## Sr2Zn3 (Immm)
DFT (PBEsol) results
remark: without LO-TO splitting
maximum zone-center phonon frequency (no LO-TO splitting): 188 cm-1